First-principles data

r2SCAN with HSE06 band edges gives an In-on-Cd substitution (In_Cd) in MgCd3O4 (P-43m) (Δμ at the growth limit of lowest defect ΔH_f) (remark: Its formation energy is below zero at every Fermi level, so either the crystal takes up this defect in bulk, or a competing phase that would limit it isn't listed) a formation energy with the Fermi level at midgap of -1.46 eV. r2SCAN with HSE06 band edges predicts that antisite Ca on the Ti sublattice (Ca_Ti) in CaTiTeO6 (P312) (Δμ at the growth limit of lowest defect ΔH_f) (remark: further charges may be stable) has a formation energy with the Fermi level at midgap of 4.19 eV.